Calculations on Ta3Mn in P4/mmm with PET-OMAD-S (machine-learned potential) yield a bulk modulus B$_{0}$ of 202 GPa.
With DFT-PBEsol, we obtain for Cd2 Sc1 in P6/mmm, no. 191 a bulk modulus B$_{0}$ of 73 GPa.
Calculations on Cl6 Ir1 K2 Li1 in I4/m, no. 87 with HSE12s yield a bulk modulus B$_{0}$ of 26 GPa.
Calculations on Hg1 Se6 Zn5 in C222, no. 21 with PET-MAD-S 1.6 (machine-learned potential) yield a bulk modulus B$_{0}$ of 58 GPa.
Calculations on Al2 As5 Ga2 In1 in Imm2, no. 44 with DFT-PBEsol yield a bulk modulus B$_{0}$ of 67 GPa.
Calculations on CaZn3O4 in Amm2 with DFT-PBEsol yield a bulk modulus B$_{0}$ of 111 GPa.
With DFT-PBEsol, we obtain for Co2 Cu1 Ni1 Zr8 in P422, no. 89 a bulk modulus B$_{0}$ of 128 GPa.
With DFT-PBEsol, we obtain for Sc4Pd3AuAg4 in Imm2 a bulk modulus B$_{0}$ of 120 GPa.
Calculations on Ag4 Au1 Cu1 in C2/m, no. 12 with PET-MAD-S 1.6 (machine-learned potential) yield a bulk modulus B$_{0}$ of 103 GPa.
Calculations on Mo1 Nb2 Ta1 W2 in Amm2, no. 38 with DFT-PBEsol yield a bulk modulus B$_{0}$ of 247 GPa.
With HISS, we obtain for C6 Si5 Sn1 in Pmm2, no. 25 a bulk modulus B$_{0}$ of 227 GPa.
With SevenNet-l3i5 (machine-learned potential), we obtain for Au1 Br3 I1 K1 Rb1 in Pm, no. 6 a bulk modulus B$_{0}$ of 7 GPa.
Calculations on Co2 Fe1 N1 Pt1 in P4/mmm, no. 123 with DFT-PBEsol yield a bulk modulus B$_{0}$ of 259 GPa.
Calculations on Ge1 La1 Rh1 Y1 in Amm2, no. 38 with DFT-PBEsol yield a bulk modulus B$_{0}$ of 83 GPa.
With DFT-r2SCAN, we obtain for Co5 Ge4 Ni1 Pd2 in Fmm2, no. 42 (remark: doubtful) a bulk modulus B$_{0}$ of 159 GPa.
Calculations on ScBiS2 in P1 with DFT-PBEsol yield a bulk modulus B$_{0}$ of 43 GPa.
Calculations on Cd3 S1 Te3 Zn1 in Cm, no. 8 with DFT-PBEsol yield a bulk modulus B$_{0}$ of 48 GPa.
With DFT-PBEsol, we obtain for Al5 As5 Ga2 P2 in R3m, no. 160 a bulk modulus B$_{0}$ of 75 GPa.
Calculations on BaEuIr2Ge6 in Amm2 with MACE-MPA-0 (machine-learned potential) yield a bulk modulus B$_{0}$ of 81 GPa.
With DFT-PBEsol, we obtain for Pb2Sn4Te3Se3 in C2/m (remark: doubtful: it relaxed to a cell whose proportions differ from the given one's by over 8%) a bulk modulus B$_{0}$ of 49 GPa.
Calculations on SrAg2GaSn in Imm2 with PET-MAD-S 1.6 (machine-learned potential) yield a bulk modulus B$_{0}$ of 56 GPa.
Calculations on Cd3 S2 Se1 in Immm, no. 71 with DFT-PBEsol yield a bulk modulus B$_{0}$ of 80 GPa.
With DFT-PBEsol, we obtain for Al2 Co1 in Fm$\bar{3}$m, no. 225 a bulk modulus B$_{0}$ of 125 GPa.
Calculations on Nb1 Ta2 V1 in Fm$\bar{3}$m, no. 225 with MACE-MPA-0 (machine-learned potential) yield a bulk modulus B$_{0}$ of 177 GPa.